Simulation summary

Compound, Space group, System, Method, Result
Cu₂AgAu, "Pmmm, orthorhombic", "neutral Ag-on-Cu antisite (Ag(Cu)), 32-site supercell", LDA, density of states within about 0.4 eV of the Fermi level 0.266 states/eV per atom
Nb₆TaHf, "Amm2, orthorhombic", "neutral Nb vacancy (V(Nb)) (site 4 of 4), 32-site supercell", PBEsol, density of states within about 0.4 eV of the Fermi level 1.330 states/eV per atom
SnIn₆Au₂, "P-3m1, trigonal", "neutral Au vacancy (V(Au)), 36-site supercell", PBEsol, density of states within about 0.4 eV of the Fermi level 0.369 states/eV per atom
Al₄Pt₂RhRu, "P4mm, tetragonal", "neutral Pt vacancy (V(Pt)) (next to 8 Al, 5 Pt and 1 Ru), 32-site supercell", PBEsol, density of states within about 0.4 eV of the Fermi level 0.314 states/eV per atom
Co₂RuScC, "P4/mmm, tetragonal", -, r2SCAN, bulk modulus 202 GPa
ordered Ta₀.₅Nb₀.₅W₃, "P4/mmm, tetragonal", "Mo replacing Ta (Mo(Ta)), 1 of 4 replaced", r2SCAN+SOC, density of states within about 0.4 eV of the Fermi level 0.371 states/eV per atom
orthorhombic SiSe₂, -, "Pd replacing Si (Pd(Si)), 1 of 16 replaced", r2SCAN+D3(BJ), lattice constant a 5.948 Å; lattice constant b 9.557 Å; lattice constant c 5.892 Å; mean distance from the doped site to its 4 nearest neighbours 2.425 Å; change in volume per atom -0.641 %
LaSbO₄, "C2/c, monoclinic", "F replacing O (F(O)) (4-fold site), 1 of 16 replaced", HSE06, calculated widest gap near the Fermi level 1.840 eV; calculated gap between filled and empty levels 1.163 eV; net spin moment of the cell 1 μB; largest spin moment on one atom 0.164 μB
ordered Si₀.₅Ge₀.₂₅Sn₀.₂₅, "Ama2, orthorhombic", "(100) facet, film thickness: 8.0 Å, termination: H", LDA, electron affinity 3.49 eV
Al₂Ga₂BAs₅, "Cm, monoclinic", "neutral Al vacancy (V(Al)) (site 1 of 2), 30-atom cell, chemical potentials of the pure elements", PET-OMat-S (machine-learned potential), defect formation energy 3.23 eV
LaCaAsSe, "R3m, rhombohedral", "(11-20) facet, 10.7 Å slab", PBEsol, surface energy 1.04 J/m2
SnCu₈, "I4/mmm, tetragonal", "(001) facet, 5.6 Å slab", r2SCAN, calculated band gap 0.00 eV